## WSeCl4 (I4), Cl vacancy
the study of a defect in HSE06 (with r2SCAN+rVV10's lattice and size correction) results
E_C − E_D (HSE06): 0.92 eV
depth of the deepest anion vacancy level from the nearest band edge (HSE06): 0.92 eV

## monoclinic Sb8O9 (C2), spin-unpolarized
r2SCAN+rVV10 results
formation energy: -1.14 eV per atom